| formula | space group | system | measured | theory | remark | calculated E_gap [eV] |
|---|---|---|---|---|---|---|
| HgSiSe | P3m1 | - | - | DFT-LDA | - | 0.00 |
| BiSc2SbSe6 | Cm | [001], [010] shear strain component = +3% | - | rVV10 | - | 0.83 |
| ZnCu2SiS4 | Pmn21 | +1.5% [001] uniaxial strain | unstrained ZnCu2SiS4 (orthorhombic, wurtzite-derived, Pmn21): band gap = 2.94 eV | DD-r2SCANH | - | 2.76 |
| SnHf3S7Se | P3m1 | - | - | TASK | - | 1.31 |
| NiPt2Co3Pd2 | I-4m2 | (100) in-plane biaxial strain of +1.5%, no out-of-plane cell relaxation | - | HSE06 hybrid DFT | - | 0.00 |
| GaNi2Pt | I-4m2 | - | - | r2SCAN meta-GGA | - | 0.00 |
| stannite-type CuMn2InSe4 | I-42m | -0.5% uniaxial strain along [110] | - | GGA-PBEsol | - | 0.81 |
| MgLi2Cl2Br2 | Cmmm | - | - | DD-RSH-CAM | - | 7.78 |
| InHf2N | R-3m | [11-20] axis strained by +2%, remaining dimensions unchanged | - | r2SCAN meta-GGA | - | 0.00 |
| C2H7ClN4O4Se | P-1 | - | - | DFT-LDA | - | 2.80 |
| brannerite-type V2CdO6 | - | - | - | B3LYP | - | 3.79 |
| Zr5TiN5 | C2/m | - | - | GGA-PBEsol | - | 0.00 |
| FeBr3 | R-3 | under 0.5 GPa | - | HISS | - | 3.04 |
| WTiSn2Se8 | C2/m | -0.5% biaxial strain in the (001) plane | - | HLE17 | - | 0.00 |
| C7H4F2Se | P21/m | - | - | rVV10 | - | 1.11 |
| CdHgSSe | P3m1 | -0.8% biaxial strain in the (0001) plane | - | HSE06 hybrid DFT | - | 0.75 |
| CoIr2W | I4/mmm | - | - | GGA-PBEsol | - | 0.00 |
| WHfSi2C4 | P3m1 | P3m1-ordered, unlike-pair fraction 10% | - | HSE06 hybrid DFT | - | 0.00 |
| GaAu2RhSc4 | R-3m | under 6 GPa | - | MS2 | - | 0.00 |
| CaBiSe2Br | C2/m | - | - | DD-PBE0 | - | 2.32 |
| HfZr2SrBa2O9 | P-3m1 | - | - | HSE06 hybrid DFT | - | 4.88 |
| AuAgCl4 | C2/m | - | - | optB88-vdW | - | 0.73 |
| HfSb | P213 | - | - | GGA-PBEsol | - | 0.00 |
| SnNi2Co2U | Imm2 | biaxial ε∥ = +2.4%, (100) plane | - | GGA-PBEsol | - | 0.00 |
| Sn2ZnCdRb4 | C2/m | - | - | TPSSh | - | 0.74 |
| PdOsSc2 | P4/mmm | at the lattice parameters of Sc2OsNi | - | GGA-PBEsol | - | 0.00 |
| C5H5ClIN | P21/m | -1.5% uniaxial strain along [001] | - | HSE06+D3 | - | 3.07 |
| Ni2Pd6Fe | Fmmm | (001) in-plane biaxial strain of +2.4%, no out-of-plane cell relaxation | - | BEEF-vdW | - | 0.00 |
| Sn2Rh | I4/mcm | biaxial ε∥ = +2%, (110) plane | unstrained Sn2Rh (C16, I4/mcm): band gap = 0 eV (a metal, no gap) | optB86b-vdW | - | 0.00 |
| In3S4 | C2/m | at the lattice parameters of Bi3S4 | - | vdW-DF-cx | - | 0.00 |
| Ni2MnRhSe8 | C2/m | - | - | sX-LDA | not the ground state | 0.00 |
| Zn2PdY3 | P4/mmm | +1.2% [001] uniaxial strain | - | DFT-LDA | - | 0.00 |